Computed values

DFT (LDA) predicts that a perovskite cell of 8 CaTiO3 units with 4 of its titanium atoms replaced by hafnium (one quasi-random cell, stress-free, space group P1, pseudocubic axes a ≤ b ≤ c) (remark: the same calculation in PBEsol on the r2SCAN+rVV10 structure missed its lab check) has an optical dielectric constant ε_opt (E ∥ a) of 5.11, a b-axis optical permittivity of 5.17 and an ε^∞_cc of 5.16.